Ac<sub>2</sub>SiBr<sub>2</sub> (space group P-3m1, trigonal) by r²SCAN+rVV10 -> computed energy gap 0.6 eV
NiCaRb<sub>2</sub>F<sub>6</sub> (space group Fm-3m, cubic) by r²SCAN+U -> volume 15 Å3/atom
Au<sub>5</sub>Pd<sub>5</sub>La<sub>2</sub> (space group Pmmm, orthorhombic) by r2SCAN -> ΔH<sub>f</sub> -0.7 eV atom⁻¹
Zn<sub>2</sub>Mg<sub>5</sub>Ca (space group Immm, orthorhombic) by r2SCAN (remark: metallic, and in good metals electrons carry most of the heat) -> Pugh's ductility index (B/G) 1.61, longitudinal wave velocity 5.19 km s⁻¹, transverse sound velocity 3.02 km s⁻¹, Debye sound velocity v<sub>D</sub> 3.36 km s⁻¹, θ<sub>Debye</sub> 355 K, theoretical minimum κ<sub>L</sub> 0.79 W/(m K)
NiMoGe (space group Pnma, orthorhombic) by r2SCAN -> Ni–Ge nearest-neighbor distance 2.31 angstrom, Mo–Ge nearest-neighbor distance 2.62 angstrom
HfInCuS<sub>3</sub> (space group P2<sub>1</sub>/m, monoclinic) by r2SCAN -> magnitude of the In quadrupole coupling constant 37.4 MHz, frequency of the uppermost In NQR line 5.98 MHz, Hf-site V<sub>zz</sub> -6.08 ×10²¹ V/m², asymmetry parameter of the electric field gradient at Hf 0.73, magnitude of the Hf quadrupole coupling constant 496 MHz, frequency of the uppermost Hf NQR line 100 MHz
URbCl<sub>4</sub> (space group C2/c, monoclinic) by r²SCAN+U -> m(U) 2.62 Bohr magnetons
AgTlKI<sub>3</sub> (space group P2<sub>1</sub>/m, monoclinic) by r²SCAN+rVV10 -> K-site V<sub>zz</sub> -0.47 ×10²¹ V/m², asymmetry parameter of the electric field gradient at K 0.71, magnitude of the K quadrupole coupling constant 0.683 MHz, frequency of the uppermost K NQR line 0.369 MHz, Tl-site V<sub>zz</sub> 8.06 ×10²¹ V/m², asymmetry parameter of the electric field gradient at Tl 0.26
GeSb<sub>6</sub>Te<sub>10</sub> (space group R-3m, rhombohedral) by HSE06 -> computed E<sub>g</sub>^dir 0.50 eV, computed E<sub>g</sub>^SOC 0.06 eV, computed minimum direct band gap with spin-orbit coupling 0.06 eV
Pt<sub>2</sub>MnZr (space group I4/mmm, tetragonal) by r2SCAN -> volume 17 Å3/atom
HgRb<sub>2</sub>Te (space group Fm-3m, cubic) by r²SCAN+rVV10 -> E(VB) − E(VB−1) 0.24 eV
Y<sub>4</sub>SbTe<sub>3</sub> (space group Pm-3m, cubic) by r²SCAN+rVV10 -> modulus of rigidity 33.3 GPa, elastic modulus (E) 86.1 GPa, negative ratio of transverse to axial strain 0.29, density 6.15 g/cm3, bulk modulus 68.7 GPa, universal anisotropy index A^U 3.3
GaZn<sub>2</sub>CuSc<sub>4</sub> (space group R-3m, rhombohedral) by r2SCAN -> reflectivity at 450 nm 45 %, reflectivity at 550 nm 47 %, reflectivity at 633 nm 49 %, reflectivity at 650 nm 49 %
tungsten tetrachloride (space group P-1, triclinic) by r²SCAN+U+rVV10 -> average electron effective mass 4.00 mₑ
Sn<sub>2</sub>Pd<sub>2</sub>Rh<sub>4</sub>B (space group I4/mmm, tetragonal) by r2SCAN -> Rh-site V<sub>zz</sub> -5.18 ×10²¹ V/m², asymmetry parameter of the electric field gradient at Rh 0.00, Pd-site V<sub>zz</sub> -4.44 ×10²¹ V/m², asymmetry parameter of the electric field gradient at Pd 0.00, magnitude of the Pd quadrupole coupling constant 70.9 MHz, frequency of the uppermost Pd NQR line 21.3 MHz
Hf<sub>2</sub>C (space group R-3m, rhombohedral) by r2SCAN -> Hf–C nearest-neighbor distance 2.27 angstrom
C<sub>7</sub>H<sub>16</sub>NPSi (space group P2<sub>1</sub>/m, monoclinic) by r²SCAN+rVV10 -> H–C nearest-neighbor distance 1.09 angstrom, N–C nearest-neighbor distance 1.30 angstrom, C–P nearest-neighbor distance 1.57 angstrom, N–Si nearest-neighbor distance 1.79 angstrom
ThSi2-type ytterbium disilicide by r2SCAN -> ε<sub>2</sub>^inter(0.5 eV) 67, ε<sub>2</sub>^inter(0.75 eV) 50, ε<sub>2</sub>^inter(1 eV) 44, ε<sub>2</sub>^inter(1.25 eV) 33, ε<sub>2</sub>^inter(1.5 eV) 30, ε<sub>2</sub>^inter(2 eV) 20
PaCuKSe<sub>3</sub> (space group Cmcm, orthorhombic) by r²SCAN+rVV10 -> electron effective mass along the a axis 2.9 mₑ, electron effective mass m<sub>e</sub>* along the b direction 9.5 mₑ, electron effective mass along c 10 mₑ
GaNiTi<sub>2</sub> (space group P4/mmm, tetragonal) by r2SCAN -> absorption cross section per unit volume of a small sphere in water from 400 to 700 nm 12 μm²/μm³, absorption cross section per unit volume of a small sphere in water from 700 to 1350 nm 5.5 μm²/μm³
LaTiAsO2 (space group Cmcm) by r2SCAN -> CIELAB lightness L* 64, a* value 3, colour coordinate b* -6, C* value in CIELAB color space 7
In<sub>3</sub>Rh<sub>2</sub>Ca<sub>2</sub> (space group C2/m, monoclinic) by r2SCAN -> real permittivity ε′ at 633 nm -2.0, imaginary part of the relative permittivity at 633 nm 16
C<sub>7</sub>H<sub>10</sub>NO<sub>6</sub>P (space group P-1, triclinic) by r²SCAN+rVV10 shifted to the HSE06 gap -> n(589 nm) at 47° from the b axis 1.52, n(589 nm) at 45° from the b axis 1.80, RI at 589 nm (32° from the c axis) 1.86
Cs2Er2US6 (space group C2/m) by r²SCAN+rVV10 -> total magnetic moment μ<sub>tot</sub> excluding 4f electrons 0.00 μB per formula unit
Ca2Cu5Al12 (space group R-3m) by r2SCAN -> free-carrier plasma energy without interband screening 4.34 eV, minimum Drude plasma frequency over polarization directions 3.62 eV, lowest plasmon energy ħω_pl 14.79 eV, localized surface plasmon resonance quality factor −ε<sub>1</sub>/ε<sub>2</sub> at 633 nm 0.55, solar absorptance of an opaque sample 27 %, visible light transmittance of a 10 nm film 13 %
Ta<sub>3</sub>B<sub>2</sub>S (space group P6<sub>3</sub>/mmc, hexagonal) by r2SCAN -> magnitude of the S quadrupole coupling constant 4.37 MHz, frequency of the uppermost S NQR line 2.18 MHz
GaMnBaF<sub>7</sub> (space group C2/c, monoclinic) by r²SCAN+U shifted to the HSE06 gap -> long-wavelength index of refraction 1.52, high-frequency relative permittivity 2.31, refractive index n (λ = 589 nm) 1.53, Δn(λ → ∞) 0.004, 589 nm birefringence 0.004, V<sub>d</sub> 87
MnCrV (space group P4mm, tetragonal) by r2SCAN -> ΔH<sub>f</sub> -0.1 eV atom⁻¹
TcBa<sub>2</sub>F<sub>8</sub> (space group C2/m, monoclinic) by r2SCAN -> mean Tc spin magnetic moment including the spin polarization it induces 3 Bohr magnetons
Ag<sub>4</sub>Sc<sub>3</sub>Ca (space group P4/mmm, tetragonal) by r2SCAN -> ΔH<sub>f</sub> -0.2 eV atom⁻¹
Zn<sub>2</sub>CoZr (space group Cmcm, orthorhombic) by r²SCAN+SOC -> Co orbital moment for magnetization along the b axis 0.072 Bohr magnetons, m<sub>L</sub>(Co) with spins along the a direction 0.060 Bohr magnetons
PdPtSn2 (space group P21/m) by r2SCAN -> free-carrier plasma energy without interband screening 6.26 eV, minimum Drude plasma frequency over polarization directions 5.63 eV, lowest plasmon energy ħω_pl 12.75 eV, localized surface plasmon resonance quality factor −ε<sub>1</sub>/ε<sub>2</sub> at 633 nm 0.62, solar absorptance of an opaque sample 30 %, visible light transmittance of a 10 nm film 27 %